Simulation summary

Ir(cyclo[CH2CH2CHCHCH2CHCHCH])(ethylcyclopentadienyl)* → Ir(ethylcyclopentadienyl)* + cyclo[CH2CH2CHCHCH2CHCHCH]* on the Ir(100) surface; rev-vdW-DF2 (remark: DFT didn't follow the whole path); Ir-C distance in the transition state (breaking bond): 2.18 Å; magnitude of the transition state's imaginary frequency (rigid slab): 161 cm-1; net Bader charge on the adsorbate in the transition state: -0.08 e; zero-point correction to the forward barrier: 0.00 eV